Computed values

- cubic ZrAu3NaTe4 (P-43m), neutral Zr on the Na site (ZrNa), cell size N_atoms = 36: DFT-PBEsol (remark: doubtful: the moment doesn't fit the electron count, so bands are partly filled on this k-mesh) total spin moment ms of the cell 0.750 μB, largest on-site spin moment 0.326 μB
- 3R-InSe, Ir at the In position (IrIn) (site 2 of 2), 1 in every 14 substituted: rVV10 total spin moment ms of the cell 2 μB, largest on-site spin moment 0.864 μB
- monoclinic Al2CaO4 (P2_1/m), Nb at the Ca position (NbCa), 1 in every 4 substituted: DFT-r2SCAN total spin moment ms of the cell 1 μB, largest on-site spin moment 0.607 μB
- W3Se2Te4 (P-6m2), neutral W vacancy (next to 6 Se), 36-atom cell: RS-DDH (remark: doubtful: the moment doesn't fit the electron count, so bands are partly filled on this k-mesh) total spin moment ms of the cell 1.5 μB, largest on-site spin moment 0.166 μB
- cubic AlRuCrHf (F-43m), Mo at the Cr position (MoCr), 1 in every 8 substituted: DFT-r2SCAN (remark: doubtful: the moment doesn't fit the electron count, so bands are partly filled on this k-mesh) total spin moment ms of the cell 23.78 μB, largest on-site spin moment 3.265 μB
- Y2CrMnO6 (P21/c), neutral Cr-on-Y antisite, 40-atom cell: DFT-PBEsol (remark: not the ground state) total spin moment ms of the cell 31 μB, largest on-site spin moment 3.334 μB
- rhombohedral SnGe14Si (R3m), neutral interstitial H (H_i), cell size N_atoms = 48: r²SCAN+rVV10 (remark: doubtful) total spin moment ms of the cell 0.492 μB, largest on-site spin moment 0.021 μB
- rhombohedral Zn2Hg2Cd3S7 (R3m), P at the S position (PS) (next to 3 Cd and 1 Hg), 3.57% P doping: DFT-PBEsol (remark: doubtful: the moment doesn't fit the electron count, so bands are partly filled on this k-mesh) total spin moment ms of the cell 0.556 μB, largest on-site spin moment 0.130 μB
- orthorhombic Sn2InBr5 (Fmmm), Zn at the In position (ZnIn), 1 in every 4 substituted: SOGGA (remark: doubtful) total spin moment ms of the cell 1.002 μB
- tetragonal HgMnC4N4Se4 (I-4), Si at the C position (SiC), 1 in every 8 substituted: DFT-PBEsol total spin moment ms of the cell 10 μB, largest on-site spin moment 3.902 μB
- trigonal Cd3Mg3Se4Te2 (P3m1), neutral Mg on the Se site (MgSe) (site 2 of 4), cell size N_atoms = 48: DFT-r2SCAN (remark: doubtful: the moment doesn't fit the electron count, so bands are partly filled on this k-mesh) total spin moment ms of the cell 0.667 μB, largest on-site spin moment 0.047 μB
- L12 FeNi3 (Pm-3m), Re at the Ni position (ReNi), 1 in every 24 substituted: DFT (LDA) (remark: doubtful) total spin moment ms of the cell 34.19 μB
- monoclinic Al4Y4O11 (Pm), neutral Al self-interstitial (Al_i), cell size N_atoms = 38: DFT-r2SCAN total spin moment ms of the cell 1 μB, largest on-site spin moment 0.071 μB
- carlfriesite (CaTe3O8), P at the O position (PO) (site 2 of 4), 1 in every 16 substituted: DFT-r2SCAN total spin moment ms of the cell 1 μB, largest on-site spin moment 0.171 μB
- orthorhombic AlCsCl4 (Pnma), neutral vacancy on the Cl sublattice (VCl) (site 1 of 3), cell size N_atoms = 24: DFT-r2SCAN total spin moment ms of the cell 1 μB, largest on-site spin moment 0.221 μB
- monoclinic C2NH8Br (P2_1/m), Se at the Br position (SeBr), 1 in every 4 substituted: MVS total spin moment ms of the cell 1.002 μB, largest on-site spin moment 0.527 μB
- trigonal AgCo (P3m1), Pb at the Ag position (PbAg) (site 1 of 2), 1 in every 18 substituted: DFT-PBEsol (remark: doubtful) total spin moment ms of the cell 29.86 μB
- ReMoTaS6, neutral Mo on the S site (MoS) (next to 1 Re and 2 Ta) in a sheet, cell size N_atoms = 27: r²SCAN+rVV10 total spin moment ms of the cell 2 μB, largest on-site spin moment 1.857 μB
- rhombohedral AlIn3As4 (R3m), neutral As self-interstitial (As_i), cell size N_atoms = 48: TM (remark: doubtful) total spin moment ms of the cell 0.334 μB, largest on-site spin moment 0.050 μB
- Sr3Al2P4 (C2/c), Ti substituting for Al, 25% Ti: TPSS total spin moment ms of the cell 1 μB, largest on-site spin moment 0.576 μB
- InGa3Se4 (Pmm2), Sb substituting for Se (site 2 of 4), 1 in 16: rVV10 (remark: doubtful) total spin moment ms of the cell 0.187 μB, largest on-site spin moment 0.048 μB
- monoclinic WMgO4, Rh at the W position (RhW), 1 in every 8 substituted: DFT-r2SCAN total spin moment ms of the cell 3 μB, largest on-site spin moment 1.174 μB
- trigonal Mo2FeCsO8 (P-3), neutral interstitial Li (Li_i), cell size N_atoms = 36: DFT-r2SCAN (remark: not the ground state) total spin moment ms of the cell 14 μB, largest on-site spin moment 3.977 μB
- chalcopyrite CuBSe2, Pd at the Cu position (PdCu), 6.25% Pd doping: DFT-r2SCAN total spin moment ms of the cell 1 μB, largest on-site spin moment 0.419 μB
- BeZnS2 (I-42d), Cu substituting for Zn, 1 in 8: DFT-r2SCAN (remark: doubtful) total spin moment ms of the cell 0.997 μB
- eitelite MgNa2C2O6, B at the C position (BC), 1 in every 8 substituted: optB88-vdW total spin moment ms of the cell 1 μB, largest on-site spin moment 0.283 μB
- rhombohedral Hf2BiNaO6 (R3), neutral Na on the Hf site (NaHf) (site 2 of 2), cell size N_atoms = 40: r²SCAN+rVV10 total spin moment ms of the cell 1 μB, largest on-site spin moment 0.203 μB
- zircon-type ZrSiO4, Cr at the Zr position (CrZr), 1 in every 6 substituted: mBEEF total spin moment ms of the cell 2 μB, largest on-site spin moment 2.247 μB
- triclinic CdMgTe2 (P1), Ga at the Cd position (GaCd) (site 1 of 2), 1 in every 8 substituted: DFT-PBEsol (remark: doubtful: the moment doesn't fit the electron count, so bands are partly filled on this k-mesh) total spin moment ms of the cell 0.829 μB, largest on-site spin moment 0.185 μB
- orthorhombic MnIn2TeO8 (Cmmm), Tl at the In position (TlIn), 12.5% Tl doping: r²SCAN+rVV10 total spin moment ms of the cell 12 μB, largest on-site spin moment 2.639 μB
- cubic RbCsTe (F-43m), neutral vacancy on the Cs sublattice (VCs), cell size N_atoms = 24: r²SCAN+D3(BJ)-ATM total spin moment ms of the cell 1 μB, largest on-site spin moment 0.138 μB
- monoclinic Ba2CN2BrI (Cm), O at the N position (ON) (site 1 of 2), 1 in every 8 substituted: DFT-HSE06 (remark: doubtful) total spin moment ms of the cell 0.500 μB, largest on-site spin moment 0.015 μB